First-principles data

Crystal & Space group & System & Functional & Remark & Result \\
\hline
Cd₄OS₃ & #31 & uniaxially strained by +3% along [100], zero transverse strain & PBEsol & doubtful: two programs disagree under PBEsol & energy relative to the unstrained cell 5.525 meV/atom \\
AgCo4 & I4/m & +1.5% biaxial strain in the (001) plane & PET-OMat-S (machine-learned potential) & - & energy relative to the unstrained cell 2.143 meV/atom; mean in-plane stress, positive in tension 1.769 GPa \\
ZnNi₂Sc₂ & #71 & -1.5% biaxial strain parallel to (010) & PET-OMAD-S (machine-learned potential) & - & energy relative to the unstrained cell 3.699 meV/atom; mean in-plane stress, positive in tension -2.593 GPa \\
CrMo₂Zr₂C₅ & #160 & under uniaxial strain of +2% in the [0001] direction & SevenNet-l3i5 (machine-learned potential) & - & energy relative to the unstrained cell 3.715 meV/atom; uniaxial stress, positive in tension 5.432 GPa \\